DFT results

zinc-blende manganese(II) telluride, ε_biax = +0.75% in the (111) plane by HSE06 hybrid DFT => largest on-site spin moment 4.535 Bohr magnetons; vs observed: unstrained MnTe (NiAs type, P63/mmc): ordered moment = 5 μB (for Mn)
Co3Fe2Ni2Pt (Cmmm, orthorhombic) by PBEsol+DMFT => largest persistent d-electron local moment in the paramagnet 2.337 Bohr magnetons, maximum instantaneous local moment of a d shell 2.650 Bohr magnetons
C4H8N10O8 (P-1, triclinic), under 3 GPa by HSE06+D3(BJ) (remark: doubtful) => electron effective mass m* 3.75 m_e
low-temperature monoclinic barium bismuthate (P21/c, monoclinic) by rSCAN => calculated smallest direct gap 1.119 eV
ordered CdSn0.5Ge0.5P1.5As0.5 (Pm, monoclinic) by MACE-MPA-0 (machine-learned potential) => E_form -0.05 eV per atom
KLiTe2Zn (I-4m2, tetragonal) by r2SCAN meta-GGA => bulk modulus K 24 GPa
AsCsK2O4 (I-42m, tetragonal) by DFT (PBEsol) (remark: doubtful) => orientationally averaged effective hole mass (harmonic average) 3.348 m_e
2H-WSe2 (P63/mmc), +1.12% shear strain between [1-100] and [11-20] by HSE06 hybrid DFT => absorption edge at α = 10 μm⁻¹ 2.199 eV, reflectivity at 589 nm 38.08 %, refractive index at a wavelength of 589 nm 4.208, optical extinction coefficient at a wavelength of 589 nm 0.246, refractive index at a wavelength of 193 nm 2.451, optical extinction coefficient at a wavelength of 193 nm 2.720; vs observed: unstrained WSe2 (P63/mmc): refractive index = 4.5 (at 589 nm, only one index listed)